First-principles data

Q: What does r2SCAN meta-GGA give for PtMn<sub>8</sub> (I4/mmm) (remark: doubtful: a missing or small moment may come from starting with too little spin, or none)?
A: The E<sub>form</sub> is 0.45 eV per atom.

Q: What does PET-MAD-S 1.6 (machine-learned potential) give for rock-salt HgSe (Fm-3m)?
A: The E<sub>form</sub> is -0.11 eV per atom.
In the lab, HgSe (F-43m) shows a formation enthalpy of -10.35 kcal/mol (298 K).

Task: estimate the r²SCAN+D3(BJ) result for ReMo3S6Te2 (Cm, no. 8).
Answer: E<sub>form</sub> -0.70 eV per atom

Q: What does DFT-LDA give for FeRh<sub>3</sub>Al<sub>2</sub> (P4/mmm)?
A: The E<sub>form</sub> is -0.70 eV per atom.